{"formula": "RhSbS3", "sg": "Pnma", "case": "hydrogen interstitial", "xc": "r2SCAN with HSE06 band edges", "transition level (+1/−1) above Ev [eV]": 1.08, "transition level (+1/−1) below Ec [eV]": 0.17}